Within DFT (PBEsol), SrLaZn<sub>2</sub>Ga<sub>2</sub> [#164] (remark: without LO-TO splitting) is found to have an ω<sub>max</sub>(Γ) of 189 cm-1. Cs<sub>5</sub>F<sub>4</sub>Br [#12] was studied in DFT (r2SCAN), where its enthalpy of formation equals -2.67 eV atom⁻¹. Within DFT (PBEsol), Zn2GeSiSb3P [P1] is found to have an enthalpy of formation of -0.01 eV atom⁻¹. Hf2ZnN [Cmcm] was studied in PET-OMat-S (machine-learned potential), where its volume equals 15.1 Å3/atom.